Computed values

r2SCAN+rVV10 predicts that K2LaAcS4 in P2/m has an energy separation between the two highest valence bands of 0.00 eV. DFT (r2SCAN) predicts that SrZnPdF6 in P312 has an in-plane (ab) hole effective mass of 14 m0 and a m_h* along c of 19 m0. r2SCAN+U+rVV10 gives high-temperature monoclinic chromic iodide a Curie point of 71 K, a T_ord (mean field) of 129 K, a paramagnetic Curie temperature θ_p of 129 K, a bandwidth of spin-wave excitations of 37 meV, a spin-wave stiffness constant D of 49 meV Å² and an A_ex of 0.43 pJ/m. In experiments on CrI3 (phase not stated), the Curie temperature is 45 K (2D thin layers) and the Curie-Weiss temperature is 70 K (fit above about 80 K). DFT (r2SCAN) predicts that V3InC in Cmcm has a maximum local spin magnetic moment μ_spin within a sphere of 0.68 Bohr magnetons. DFT (r2SCAN) predicts that LaMg2Sn2 in P4/mmm has a 5p orbital population per Sn atom (occupied states) of 3.4 and a centre of gravity of the occupied Sn 5p states with respect to the Fermi energy of -2.59 eV. DFT (r2SCAN) predicts that MgPd6Cu5 in Cmmm has a shortest Pd–Cu distance of 2.56 Å and a shortest Mg–Pd distance of 2.62 Å. DFT (r2SCAN) gives TaFeCoGa in F-43m a fractional change in magnetic moment per fractional change in volume of 2.24 and an incompressibility K of 194 GPa. DFT (r2SCAN) predicts that La2RhPtP2 in P-6m2 has a σ_abs/V for a small spherical nanoparticle in water at λ = 400–700 nm of 17 μm²/μm³ and a σ_abs/V for a small spherical nanoparticle in water at λ = 700–1350 nm of 7.5 μm²/μm³. DFT (r2SCAN) predicts that YSnF7 in P2_1 has an electron effective mass m_n* (density of states) of 0.82 m0, a conduction band effective density of states N_c at room temperature of 1.9e+19 cm⁻³, an energy of the next conduction band above the lowest one of 0.82 eV, a hole effective mass of 19 m0, a hole DOS effective mass of 17 m0 and an effective density of states in the valence band at room temperature of 1.8e+21 cm⁻³. DFT (r2SCAN) predicts that BaBOF3 in P2_1/c has an avg. Bader charge (Ba) of 1.74 e, an avg. Bader charge (B) of 2.48 e, an avg. Bader charge (O) of -1.64 e and an avg. Bader charge (F) of -0.86 e. hybrid DFT (HSE06) gives K2MgZr2Se6 in C2/m a computed band gap E_g of 1.86 eV. r2SCAN+U predicts that CdCoTeO6 in P-31c has an absolute local spin moment on Co including SOC of 1.01 Bohr magnetons. DFT (r2SCAN) predicts that In7Ga2Sn2 in C2/m has a plasma frequency of 7.37 eV, an RMS Fermi velocity of 11.1 ×10⁵ m/s, a product of electrical resistivity ρ and carrier mean free path λ of 10.6 ×10⁻¹⁶ Ω m², a minimum plasma frequency of 6.43 eV, a maximum plasma energy ħω_p of 8.07 eV and a resistivity–mean free path product along the best axis of 9.15 ×10⁻¹⁶ Ω m². DFT (r2SCAN) predicts that Rb4KCd3F12 in Im-3m has an avg. Bader charge (Rb) of 0.92 e, an avg. Bader charge (K) of 0.88 e, an avg. Bader charge (Cd) of 1.54 e and an avg. Bader charge (F) of -0.76 e. DFT (r2SCAN) gives SbP2O7 in P2_1/c an energy above hull (E_hull) of 73 meV atom⁻¹, an atomization energy per atom of 4.90 eV atom⁻¹, a density ρ of 3.48 g/cm³ and a formation energy with SOC of -1.978 eV atom⁻¹. hybrid DFT (HSE06) predicts that NiV2Te2O10 in P-1 has a computed band gap E_g of 3.02 eV. r2SCAN+SOC predicts that C8H12N2S4 in P2_1/c has a valence-band spin splitting of 0.00 meV, an α (VB spin splitting) of 0.00 eV Å, a conduction band spin-splitting energy of 0.00 meV and a CB spin-splitting coefficient α of 0.00 eV Å. r2SCAN+rVV10 shifted to the HSE06 gap gives C9H17NO6 in P21 a long-wavelength refractive index of 1.59, a high-frequency relative permittivity of 2.53, an index of refraction at 589 nm of 1.60, a static electronic birefringence of 0.044, a 589 nm birefringence of 0.046 and an Abbe number V_d of 69. DFT (r2SCAN) predicts that Zn2CrN3 in Cmc2_1 has a net magnetic moment μ of 0.17 Bohr magnetons per atom. r2SCAN+rVV10 shifted to the HSE06 gap gives InSiS3 in P-31m a computed E_onset − E_g of 0.82 eV, a direct optical absorption onset E_onset at 10 μm⁻¹ of 3.03 eV, an α_direct at λ = 589 nm of 0.00 per μm and an ideal solar cell efficiency η (thickness L = 0.5 μm, direct absorption) of 3.6 %. hybrid DFT (HSE06) gives Rh2CuIn in Fm-3m a computed band gap E_g of 0.00 eV. r2SCAN+SOC gives BaSrMo2O8 in I-4m2 a valence-band spin splitting of 0.00 meV and a conduction band spin-splitting energy of 0.00 meV. DFT (r2SCAN) predicts that NbVRh2 in P4/mmm has a bulk resistivity times mean free path along the axis where the product is largest of 10.5 ×10⁻¹⁶ Ω m². r2SCAN+rVV10 predicts that C19H18O2 in Cc has an electron effective mass m* of 9.80 m0. DFT (r2SCAN) predicts that Zr2AuIn in P4/mmm has a ΔH_f of -0.47 eV atom⁻¹. DFT (r2SCAN) predicts that Ba2Zn7F18 in P-1 has an electron effective mass m_n* (density of states) of 0.50 m0, a conduction band effective density of states N_c at room temperature of 8.9e+18 cm⁻³, an energy of the next conduction band above the lowest one of 2.55 eV, a hole effective mass of 9.0 m0, a hole DOS effective mass of 13 m0 and an effective density of states in the valence band at room temperature of 1.2e+21 cm⁻³. DFT (r2SCAN) predicts that HfTi5Al3 in P6_3/mcm has a 11 component of the elastic stiffness tensor in Voigt notation of 221 GPa, a 12 component of the elastic stiffness tensor in Voigt notation of 97.0 GPa, a 13 component of the elastic stiffness tensor in Voigt notation of 42.2 GPa, a 33 component of the elastic stiffness tensor in Voigt notation of 216 GPa and a 44 component of the elastic stiffness tensor in Voigt notation of 74.0 GPa. r2SCAN+rVV10 predicts that Na8Bi2Se in Immm has an energy separation between the two highest valence bands of 0.19 eV. DFT (r2SCAN) gives Nb6PdAu in Pm-3 a real part of the dielectric function at 633 nm of -6.2 and an Im(ε) at 633 nm of 33. r2SCAN+rVV10 predicts that Cs2Li2ThTe4 in C2/m has an effective mass of electrons along the crystallographic b axis of 0.40 m0 and an electron effective mass along c of 0.57 m0. r2SCAN+rVV10 gives K2GaAlSe4 in I-4 a volume of 28.0 Å³/atom. DFT (r2SCAN) gives Mg2InCr3S8 in R-3m a bulk modulus K of 82 GPa.